According to rev-vdW-DF2, the band of the Si-O stretch of OH bonded to Si (2 modes per cell) at the reacting site before the step Hf-O-H* + InMe3 → Hf-O-InMe2* + CH4 (earlier: HfCl4 binds at O-H and loses Cl as HCl, then H2O replaces the grafted group's Cl with OH, releasing HCl (three times)) on α-cristobalite SiO2(101) surface with 4.9 single silanol groups per nm² (supercell cross-section 1.6 nm²) (remark: such values missed their lab check in r2SCAN+rVV10) has an ω_harm (intensity-weighted mean) of 919 1/cm.